{"compound": "a free-standing (100) film of 8 cation layers cut from tetragonal (P42/nmc) ZrO2", "system": "indexed on a 3.6 × 3.6 × 5.2 Å cell, with 1 NH3 taken up on each face per 37 Å² cell", "method": "r2SCAN+rVV10", "remark": "not checked against measurements; it may have no barrier to the lower form; sensitive to the arrangement of H; only metastable", "average nearest-neighbour bond length in cation plane 7 starting from the higher-vacuum-level face [Å]": 2.172, "average nearest-neighbour bond length in cation plane 8 starting from the higher-vacuum-level face [Å]": 2.106}
{"compound": "unsupported (011) nanosheet comprising 8 cationic layers of orthorhombic Pca21-HfO₂", "system": "polar along c, each face carrying 2 H₂O per 37 Å² cell, with 1 H⁺ fewer on the positive face and 1 more on the negative face", "method": "r2SCAN+rVV10", "remark": "not checked against measurements", "mean bond length in cation plane 7 from the P+ surface [Å]": 2.126, "mean bond length in cation plane 8 from the P+ surface [Å]": 2.105}
{"compound": "a free-standing (011) film of 8 cation layers cut from polar orthorhombic (Pca21) Hf0.5Zr0.5O2", "system": "polar axis c, Hf and Zr in alternate planes, in-plane lattice relaxed, with areas as cut, bare, faces named by its polarization as cut", "method": "r2SCAN+rVV10", "remark": "not checked against measurements; the film left that phase as it relaxed, and what it became depends on the search", "mean bond length in cation plane 7 from the P+ surface [Å]": 2.137, "mean bond length in cation plane 8 from the P+ surface [Å]": 2.108}